Calculated properties

BLYP run on ordered Hf0.5Zr0.5O2 (P-4m2, tetragonal), -1.2% equibiaxial strain in (001) finished: calculated band gap = 4.3 eV
GW (G₀W₀@LDA) run on ordered Ge0.25Si0.75 (P3m1, trigonal), P = 2 GPa finished: calculated band gap = 0.8 eV